Calculated properties

| Formula | Symmetry | System | Theory | Remark | Result |
|---|---|---|---|---|---|
| orthorhombic Rb2AsP2 | Fmmm | neutral Rb-site vacancy (8-fold site), 50 atoms per supercell, pure elements as reference | DFT (LDA) | doubtful: it includes the strain energy of another functional's geometry | defect formation energy 1.83 eV |
| trigonal KGeO6I(11-20) surface | P312 | d_slab = 10.1 Å | DFT-HSE06 | - | mean distance to the nearest neighbour 1.913 Å; distance between the film's outermost nuclei 10.09 Å; shortest distance between two atoms 1.650 Å |
| orthorhombic Y2Ge5(100) surface | Pmmn | d_slab = 3.9 Å | r²SCAN+rVV10 | - | density of states within about 0.2 eV of the Fermi level 0.269 states/eV per atom |
| cubic FeSeS | P213 | - | DFT-HSE06 | - | calculated band gap 2.35 eV |
| hexagonal PdY2As2(11-20) surface | P63mc | d_slab = 8.5 Å | HISS | - | calculated smallest direct gap 0.791 eV |
| Pb3Hf2SnO9 | P3m1 | - | LAK | - | calculated widest gap near the Fermi level 3.743 eV; calculated gap between filled and empty levels 3.743 eV |
| tetragonal Ga2In9Mg | P4/mmm | neutral interstitial Ar, periodic cell with 24 atoms | DFT-PBEsol | - | largest shift of a host atom 2.969 Å |
| tetragonal CoNbSi(001) surface | P4/nmm | d_slab = 12.3 Å | TM | - | surface energy 2.86 J/m² |